Simulation summary

## ice XI (water)
r2SCAN+rVV10 results
effective mass of holes in the c direction: 11 m₀
b-axis hole effective mass: 15 m₀
hole effective mass along [100]: 18 m₀

## antimony sulfate in R-3c
r2SCAN results
basal-plane hole effective mass: 1.1 m₀
effective mass of holes in the c direction: 1.5 m₀

## C8H11Cl2N3O4 in P-1
r2SCAN+rVV10 results
b-axis hole effective mass: 3.6 m₀
m* of holes at 2° from the normal to (100): 49 m₀

## RbBa2(N3)5 in P2/c
r2SCAN results
b-axis hole effective mass: 4.2 m₀
hole effective mass at 6° from the normal to the ab plane: 9.9 m₀
m_h* (6° from a): 19 m₀

## HgC3NH4Cl2 in P-1
r2SCAN+rVV10 results
hole mass m_h at 5 degrees from [01−1]: 0.66 m₀
m* of holes at 25° from the normal to (100): 3.7 m₀
hole mass m_h at 13 degrees from [111]: 9.1 m₀

## CsInP2S7 in C2
r2SCAN+rVV10 results
b-axis hole effective mass: 0.89 m₀
m* of holes at 12° from the normal to (100): 2.0 m₀
hole band mass in a direction inclined at 12° to [001]: 7.2 m₀

## Cs4In2S5 in P-1
r2SCAN+rVV10 results
m_h* (9° from a): 4.1 m₀
hole effective mass at 9° from the normal to the ab plane: 17 m₀
m_h* (6° from b): 36 m₀

## ZnBeSe2 in P-4m2
r2SCAN results
basal-plane hole effective mass: 0.51 m₀
effective mass of holes in the c direction: 0.65 m₀

## Fr2ZrS3 in Cmcm
r2SCAN+rVV10 results
effective mass of holes in the c direction: 0.30 m₀
b-axis hole effective mass: 3.5 m₀
hole effective mass along [100]: 26 m₀

## RbGe2SiP3 in Pmc21
r2SCAN+rVV10 results
effective mass of holes in the c direction: 0.59 m₀
hole effective mass along [100]: 1.6 m₀
b-axis hole effective mass: 4.1 m₀

## indium(III) selenide in R-3
r2SCAN+rVV10 results
basal-plane hole effective mass: 0.51 m₀
effective mass of holes in the c direction: 2.3 m₀

## NaCu2PaCl8 in P-1
r2SCAN+rVV10 results
hole effective mass m_h* at 20° from the b* axis: 2.9 m₀
hole mass m_h at 18 degrees from [10−1]: 8.5 m₀

## iron(II,III) oxide in P2/m
r2SCAN+U results
b-axis hole effective mass: 2.1 m₀
hole effective mass along [100]: 2.5 m₀
effective mass of holes in the c direction: 40 m₀

## CaBi2O4 in C2/c
r2SCAN results
hole band mass in a direction inclined at 9° to [001]: 4.5 m₀
m* of holes at 9° from the normal to (100): 8.3 m₀
b-axis hole effective mass: 10 m₀

## Pa(SO4)2F in P-3m1
r2SCAN results
basal-plane hole effective mass: 3.4 m₀
effective mass of holes in the c direction: 14 m₀

## C16H16CuN2S4 in P21/c
r2SCAN+rVV10 results
b-axis hole effective mass: 12 m₀
hole effective mass along [100]: 38 m₀

## C14H8Cu2N14 in P21/c
r2SCAN+rVV10 results
b-axis hole effective mass: 2.6 m₀
hole effective mass along [100]: 6.7 m₀

## cadmium hypophosphite in C2/c
r2SCAN+rVV10 results
effective mass of holes in the c direction: 3.1 m₀
b-axis hole effective mass: 5.8 m₀
effective mass of holes normal to the (100) plane: 6.0 m₀

## Cs2Rh3S4 in Fmmm
r2SCAN+rVV10 results
b-axis hole effective mass: 1.4 m₀
hole effective mass along [100]: 1.9 m₀

## ScPSe2S2 in P-1
r2SCAN+rVV10 results
hole mass m_h at 14 degrees from [1−1−1]: 1.0 m₀
hole mass m_h at 25 degrees from [11−1]: 1.5 m₀
hole mass m_h at 20 degrees from [101]: 4.7 m₀

## HgZnI2 in Cmme
r2SCAN+rVV10 results
effective mass of holes in the c direction: 0.56 m₀
b-axis hole effective mass: 0.90 m₀
hole effective mass along [100]: 1.7 m₀

## GdLu3S6 in P21/m
r2SCAN results
hole mass m_h at 3 degrees from [10−1]: 0.31 m₀
b-axis hole effective mass: 1.5 m₀
hole mass m_h at 4 degrees from [101]: 1.8 m₀

## alpha-iron tetraphosphide
r2SCAN results
hole band mass in a direction inclined at 21° to [001]: 0.73 m₀
b-axis hole effective mass: 1.6 m₀
m* of holes at 21° from the normal to (100): 2.8 m₀

## lead titanate in C2/m
r2SCAN+rVV10 results
effective mass of holes in the c direction: 1.1 m₀
b-axis hole effective mass: 3.2 m₀
effective mass of holes normal to the (100) plane: 14 m₀